Simulation summary

Within HSE06, N at the O position in tetragonal GeO2 (charge 0, spin 1/2, about C2v symmetry, nucleus: Ge with 5 O at 1.86 to 1.92 Å and 1 N at 1.91 Å, 1.91 Å from the atom with the most spin, mean of 2 alike) (remark: the isotropic part lacks core polarization) is found to have an isotropic ⁷³Ge hyperfine constant of 19.3 MHz and an anisotropic ⁷³Ge hyperfine coupling constant b (A∥ = a + 2b) of 0.49 MHz.

Within PBEsol on HSE06 geometries, a vacancy of Ge next to interstitial F in zinc-blende SiGe (F-43m) (an ordered alloy, charge -2, spin 1/2, about Cs symmetry, nucleus: Ge with 4 Si at 2.40 to 2.43 Å, 4.13 Å from the atom with the most spin, mean of 2 alike) (remark: rough, as it's sensitive to the k-mesh; the isotropic part lacks core polarization) is found to have an isotropic ⁷³Ge hyperfine constant of -3.98 MHz and an anisotropic ⁷³Ge hyperfine coupling constant b (A∥ = a + 2b) of -1.21 MHz.

A complex of a monovacancy and a monovacancy in diamond-cubic Ge (Fd-3m) (at the measured lattice, charge -3, spin 1/2, about C1 symmetry, nucleus: Ge with 3 Ge at 2.49 to 2.53 Å, 4.29 Å from the atom with the most spin) was studied in HSE06 (remark: probably depends on the cell's size; sensitive to the k-mesh; rough, as it's sensitive to the k-mesh; the isotropic part lacks core polarization), where its isotropic ⁷³Ge hyperfine constant equals 63.8 MHz and its anisotropic ⁷³Ge hyperfine coupling constant b (A∥ = a + 2b) equals 2.51 MHz.